With r2SCAN+rVV10, we obtain for the ZnHgSiSe4(100) surface in No. 82 an E_surf of 0.41 J/m².

With r2SCAN+rVV10, we obtain for the Ga2CdHg3Mg2Cu2Te10(10-1) surface in No. 5 an E_surf of 0.38 J/m².